DFT results

hexagonal VHfB4 (space group P6/mmm), Sc at infinite dilution; DFT-r2SCAN; solution enthalpy ΔH_sol of scandium -3.46 eV; dissolution energy of scandium at saturation -0.48 eV; change in supercell volume due to one Sc atom -0.7 Å^3
monoclinic GaCo4Fe (space group C2/m), Sc at infinite dilution; DFT-r2SCAN; solution enthalpy ΔH_sol of scandium -0.46 eV; dissolution energy of scandium at saturation 0.63 eV; change in supercell volume due to one Sc atom 6.4 Å^3